According to LDA, tetragonal IrPtBaGe2 (space group No. 119) (remark: doubtful: it includes the strain energy of another functional's geometry) has a formation energy of -0.62 eV per atom.
According to HSE06+D3(BJ), Hf3S4Te2 (space group P-3m1) has a density of states within about 0.2 eV of the Fermi level of 0.114 states/eV per atom.
At the PBEsol level, AlZr4In5 (space group P4/mmm) shows a density of states within about 0.2 eV of the Fermi level of 0.589 states/eV per atom.
At the r2SCAN level, Ba3RhC3N3 (space group P63/m) (-0.8% uniaxial strain along [11-20]) shows a calculated band gap of 0.56 eV.
At the PET-MAD-S 1.6 (machine-learned potential) level, cubic TaRb2Br6 (space group No. 225) shows a shear modulus (Hill average) of 7.35 GPa, a Young's modulus (Hill average) of 18.70 GPa, an elastic constant C11 of 19.71 GPa, an elastic constant C12 of 10.63 GPa, an elastic constant C44 of 10.16 GPa and a Poisson's ratio (Hill average) of 0.272.
At the PBEsol level, YAg2Si2 (space group I4/mmm) shows a density of states within about 0.2 eV of the Fermi level of 0.208 states/eV per atom, a shear modulus (Hill average) of 57.83 GPa, a Young's modulus (Hill average) of 148.2 GPa, an elastic constant C11 of 171.3 GPa, an elastic constant C12 of 71.83 GPa and an elastic constant C13 of 85.39 GPa.
According to PBEsol, orthorhombic Al6RuCo5 (space group No. 65) (in the unit cell of Rh5RuAl6) has an elastic Debye temperature of 544.4 K.
According to r2SCAN+D3(BJ), triclinic C6H4ClN3 (space group No. 2) has a calculated band gap of 3.00 eV.
According to HSE06, monoclinic Sn4Au4YLa3 (space group No. 12) has a density of states within about 0.4 eV of the Fermi level of 0.334 states/eV per atom.
At the PET-OMat-S (machine-learned potential) level, orthorhombic FeCr5 (space group No. 65) shows a formation energy of 0.07 eV per atom.
At the PBEsol level, tetragonal Ga3PAs2 (space group No. 119) (remark: doubtful) shows a mean electronic relative permittivity of 13.19 and a long-wavelength refractive index (mean over directions) of 3.632.
At the LDA level, Sc3BiTe2 (space group Immm) shows a density of states within about 0.2 eV of the Fermi level of 0.680 states/eV per atom.
According to HSE06, K2LiScBr6 (space group I4/m) has a median energy of the optical transitions of 9.674 eV.
At the HSE06 level, orthorhombic ordered MgSe0.125Te0.875 (space group No. 25) (+1.5% [010] uniaxial strain) shows a mean electron effective mass of 0.20 electron masses.
At the r2SCAN level, cubic VTi3Li2O8 (space group No. 212) (remark: not the ground state) shows a volume of 10.4 Å³ per atom.
At the MACE-MPA-0 (machine-learned potential) level, In2GeO2 (space group I4/mmm) shows a formation energy of -0.75 eV per atom.